Calculated properties

Within hybrid DFT (HSE06), tetragonal Ag2CuAsS4 (I-4, no. 82) is found to have a maximum phonon frequency ω_max at Γ (HSE06, no NAC) of 383 cm^-1, a HSE06 I_IR of the most intense line of 587 km/mol per formula unit, a summed intensity of all IR-active modes per unit volume with the HSE06 hybrid functional of 8.19 km/mol per Å³, a HSE06 IR intensity ratio I_max/ΣI of 42 % and a HSE06 frequency of the most intense IR mode of 382 cm^-1.
Within at 1550 nm, r²SCAN carried to HSE06's gap by Miller's rule, MgHfO3 (R3c) (wavelength: 1550) is found to have a highest phase-matchable effective SHG coefficient at 1550 nm of 1.03 pm/V, a d_eff²/n³ for phase-matched SHG at 1550 nm of 0.15 pm²/V², a Kurtz–Perry effective NLO coefficient d_KP at a fundamental wavelength of 1550 nm of 1.98 pm/V and a largest second-harmonic d coefficient for all-parallel polarisations at a fundamental wavelength of 1550 nm of 4.40 pm/V.
Within r²SCAN+rVV10, the (001) surface of Ca3Au2Bi (Pnma) is found to have a work function of 3.39 eV.
Within Boltzmann equation in r²SCAN, InP is found to have a relative coherence contribution to the lattice thermal conductivity at room temperature (BTE, r2SCAN) of 0.41 %, a lattice thermal conductivity anisotropy ratio κ_max/κ_min at room temperature (BTE, r2SCAN) of 1.00, a κ_lat along the lowest-conductivity axis (T = 300 K, BTE, r²SCAN) of 74.32 W/mK, an average phonon broadening relative to mode frequency at room temperature from the BTE with the r2SCAN functional of 0.28 % and a direction-averaged lattice contribution to the thermal conductivity at room temperature from Boltzmann transport theory at the r2SCAN level of 74.32 W/mK. In experiments on InP (F-43m), the thermal conductivity is 70 W/(m K) (zincblende, 298 K).
Within r²SCAN+U, BaSr2Y2Cu2PtO10 (Cm) is found to have a mean free path at which the normalized cumulative κ_ph reaches 0.5 at room temperature in r²SCAN+U BTE calculations of 12.7 nm, a four-phonon contribution to the total scattering rate of heat-carrying phonons at room temperature (BTE, r2SCAN+U) of 13.3 % and a r2SCAN+U lattice thermal conductivity at room temperature for a grain size of 50 nm, normalized to the bulk value of 74.9 %.
Within DFT (r2SCAN), the (01-12) surface of Sc2In4O9 (P-3c1) is found to have a surface energy of 1.31 J m-2.
Within a device simulation on DFT inputs, rhombohedral NaBO2 (R-3c, no. 167) (wavelength: 248, thickness: 2000, diameter: 50, bias: 3, gap: HSE06, bands: semilocal, hole mobility: 0.5) (remark: with an input set by hand) is found to have a μ_p in the photodiode of 0.5 cm² V⁻¹ s⁻¹.
Within r²SCANh, orthorhombic BaCdGa4O8 (Imm2, no. 44) is found to have a calculated E_g of 3.89 eV.